DFT results

r²SCAN run on tetragonal LaAg2BiO2Se2 in P4mm finished: electron–LO-phonon coupling constant αe = 1.30, electron polaron stabilization energy = 30 meV, polaronic electron mass = 0.26 m_e, valence-band Fröhlich constant = 3.25, polaronic binding energy of a hole = 77 meV, effective LO phonon energy ħω_LO = 23 meV
r²SCAN run on PKU-5 (Al4B6O15) finished: hole Fröhlich mass = 5.4 m_e, me* (Fröhlich model) = 0.62 m_e
r²SCAN run on tetragonal MgZrMoO6 in P42nm (remark: has imaginary modes; without LO-TO splitting) finished: maximum zone-center phonon frequency (no LO-TO splitting) = 849 cm^-1
r2SCAN + SOC run on rhombohedral Al3O3N in R-3m, conduction-band electrons finished: maximum power factor per unit relaxation time (PF/τ) at 300 K = 2.6 ×10¹⁰ W/(m K² s), maximum power factor per unit relaxation time (PF/τ) at 600 K = 7.1 ×10¹⁰ W/(m K² s), maximum power factor per unit relaxation time (PF/τ) at 900 K = 13 ×10¹⁰ W/(m K² s)
r²SCAN run on spinel Co3Se4 in Fd-3m finished: vibrational free energy F_vib at T = 50 K = 36 meV per atom, vibrational free energy F_vib at T = 100 K = 34 meV per atom, vibrational free energy F_vib at T = 200 K = 19 meV per atom, vibrational free energy F_vib at T = 298 K = -7 meV per atom, vibrational free energy F_vib at T = 600 K = -126 meV per atom, vibrational free energy F_vib at T = 1000 K = -345 meV per atom
r²SCAN run on 4H-SiC, at 600 K finished: cubic anharmonic force as a percentage of the harmonic force at classical thermal displacements = 14, percent 4-phonon contribution to τ⁻¹ of heat-carrying phonons = 3, percentage of κ_lat carried by phonon coherences = 0.00
r²SCAN run on trigonal BaMg5As4 in P-3m1, at 300 K finished: wavenumber below which modes carry 50% of the heat in a polycrystal with 100 nm grains = 75 cm^-1, wavenumber below which modes carry 90% of the heat in a polycrystal with 100 nm grains = 186 cm^-1
r²SCAN run on Zr2Pd2GaSb in I-42d, at 600 K finished: phonon thermal conductivity along the a axis = 5.8 W/(m·K), phonon thermal conductivity along b = 5.8 W/(m·K), phonon thermal conductivity parallel to c = 5.5 W/(m·K)